Calculated properties

* (-7 -3 2)/(1 -3 2) asymmetric boundary (misorientation angle 83°) in CuAl<sub>2</sub> (θ): DFT (r2SCAN) excess volume per unit area 0.11 Å